Task: estimate the DFT-HSE06 result for As$_2$Lu$_6$PSb$_3$ [No. 12] (on the lattice of La6As2PSb3).
Answer: DOS near E$_F$ (about ±0.4 eV) 0.059 states/eV per atom

Q: What does DFT-HSE06 give for hcp Ag [P63/mmc]?
A: The DOS near E$_F$ (about ±0.4 eV) is 0.258 states/eV per atom and the maximum phonon frequency at Γ (simulation cell) is 160.1 cm⁻¹.